Computed values

We ran transition-state theory on r2SCAN+rVV10 on the reaction N-H* + MoO2Cl2 → N-MoO2Cl* + HCl at a full inhibitor layer of acetic acid (bound by AcOH + NH2* → C2H3O2* + NH3; 4.3 per nm²) on amorphous Si3N4 surface with 4.3 NH2 nm⁻² and 4.3 NH nm⁻² (surface cell area 1.16 nm², p = 10 Pa) (remark: not checked against measurements; its edge-sharing tetrahedra may be unusually reactive; one patch of a glass that a learned potential made; the slab has a lower form; with estimated vibrations) and found that its log10 of the rate constant of desorption of the gaseous product in s⁻¹ (400 °C) is 12.3 and its log10 of the reaction probability per collision (400 °C) is -7.5.

When an interstitial Ir atom (Ir(i)) in 4H-SiC (total magnetic moment 0 μB for q = +1 and 1 μB for q = 0) is calculated with DD-r2SCAN (remark: such values missed their lab check), the relaxation energy (charge +1, from the geometry of charge 0) is 0.77 eV, the Huang Rhys factor (charge +1, from the geometry of charge 0) is 27, the effective phonon energy (charge +1, along the +1/0 configuration coordinate) is 26 meV, the relaxation energy (charge 0, from the geometry of charge +1) is 0.56 eV, the Huang Rhys factor (charge 0, from the geometry of charge +1) is 19 and the effective phonon energy (charge 0, along the +1/0 configuration coordinate) is 26 meV.

We ran RPBE//rev-vdW-DF2 on CO2 on the Si-terminated (111) surface of NiSi2 (remark: the same calculation in rev-vdW-DF2 missed its lab check) and found that its adsorption energy (negative if bound) is 0.54 eV and its formation energy (against H2O(g), CH4(g) and H2(g)) is 2.56 eV.

When a vacancy of O in alpha-Al2O3 [R-3c] (charge -1, spin 1/2, about C1 symmetry, nucleus: Al with 5 O at 1.89 to 2.04 Å, with the most spin) is calculated with PBEsol on HSE06 geometries (remark: this charge is never the stable one; the isotropic part lacks core polarization), the isotropic ²⁷Al hyperfine coupling a is 718 MHz and the axial ²⁷Al hyperfine coupling b (A∥ = a + 2b) is 19.3 MHz.